Crystal, System, Method, Remark, Result
F-terminated Si0.5Ge0.5(100)-(2×1) with one F per dimer atom, "etch step F2(g) → F (on a further Ge and a further Si) + F (on the site's neighbour Si), with the surface's Ge-Si parted (the first reaction of F2 near the Ge-Si dimer bond of (*Ge)(*Si)(*SiF)GeF), at a site with one Ge that starts bonded to F at 1.75, Si at 2.40, Si at 2.47 and Ge at 2.44 Å, 1.22 nm² cell", r²SCAN+rVV10, one random arrangement of the alloy; the saddle may be that of another motion, "change in the cell's outward dipole (at the transition state, from the surface before the step) 0.06 e Å; Hirshfeld charge of the reacting Ge atom (at the transition state) 0.18 e; Hirshfeld charge of the reacting Si atom (at the transition state) 0.20 e"
(110) surface of silicon with every outermost atom terminated by a single hydrogen atom, "etch step (*Si)SiF3 → *SiF + SiF2(g) (SiF2 leaving; once the site has reacted with 2 HF), 1.25 nm² slab model", r²SCAN+rVV10, -, "change in the cell's outward dipole (at the transition state, from the surface before the step) -0.09 e Å; Hirshfeld charge of the reacting F atom (at the transition state) -0.11 e"
"GaN(10-10), with one F on each top Ga and one H on each top N", "etch step *Ga + *NH + HF(g) + HF(g) → *Ga-F + *NH-H + HF(g) (HF splitting its H-F bond over Ga and NH, with a second HF as the proton's relay), 0.99 nm² cell", r²SCAN+rVV10, the saddle covers only a later part of the step, "change in the cell's outward dipole (at the transition state, from the surface before the step) -0.04 e Å"
"α-cristobalite SiO2 (101) slab, NH2 coverage 4.9 nm⁻²", "etch step (*O)3SiF + HCl(g) → (*O)2SiClF + *OH (HCl breaking the Si-O back bond), 1.63 nm² slab model", r²SCAN+rVV10, "the surface is metastable, as it has a lower form", "change in the cell's outward dipole (with the products adsorbed, from the surface before the step) -0.29 e Å"
"(11-20) surface of AlN, otherwise clean", "reaction H2(g) + C2H5* → H* + C2H6(g) (exchange with a surface group; the molecule's H atom bonds to the surface group's C atom, and the rest of the molecule stays on the surface) at a surface Al atom, an adjacent nitrogen terminated by hydrogen, lateral cell area 1.07 nm²", r²SCAN+rVV10, -, "change in the cell's outward dipole (after the step, with any gaseous product gone, from the surface before the step) -0.01 e Å"
β-phase Si3N4(0001) at coverages of 6.0 NH2 nm⁻² and 6.0 NH nm⁻², "reaction N-W(NtBu)2(NMe2)* + N2H4 → N-W(NtBu)2(NHNH2)* + HNMe2 (co-reactant's ligand exchange; following N-H* + W(NtBu)2(NMe2)2 → N-W(NtBu)2(NMe2)* + HNMe2; the grafted W is bonded to one NH of the surface), lateral cell size 1.50 nm²", r²SCAN+rVV10, -, "change in the cell's outward dipole (after the step, with any gaseous product gone, from the surface before the step) 0.01 e Å"
(111) surface of germanium with every outermost atom terminated by a single fluorine atom, "etch step H(g) → H (on the site's neighbour Ge), with the surface's Ge-Ge parted (the first reaction of H• near the Ge-Ge back bond of (*Ge)2GeF2; once the site has reacted with 1 F2), 1.25 nm² slab model", r²SCAN+rVV10, an adsorbed atom starts beneath the surface, "change in the cell's outward dipole (with the products adsorbed, from the surface before the step) 0.13 e Å"
bare m-HfO2(-111), "reaction InMe2* → InMe* + Me* (further dissociation; following InMe3 → InMe2* + Me*; the grafted In is bonded to two O of the surface), lateral cell size 1.31 nm²", r²SCAN+rVV10, -, "change in the cell's outward dipole (with the products adsorbed, from the surface before the step) 0.40 e Å"
otherwise clean GaP(110), "reaction AsH2* → AsH* + H* (decomposition of an adsorbed fragment; the group's H moves to a surface P atom that is three or more bonds from its site, and its As atom bonds to a surface P atom that is three or more bonds from its site) at two bonded surface atoms (Ga-AsH2 and P-H), 1.25 nm² cell", r²SCAN+rVV10, -, "change in the cell's outward dipole (with the products adsorbed, from the surface before the step) -0.02 e Å"